Calculated properties

compound & space group & method & spin part of the magnetisation [T] \\
\hline
C$_2$Cr$_4$GeZn & P$\bar{6}$m2 & r2SCAN + SOC & 0.07 \\
Co$_5$FeGa$_4$ & P4/mmm & r2SCAN + SOC & 0.50 \\
NiPtRhSn & F$\bar{4}$3m & r2SCAN + SOC & 0.08 \\
CrNi$_4$Sc & F$\bar{4}$3m & r2SCAN + SOC & 0.87 \\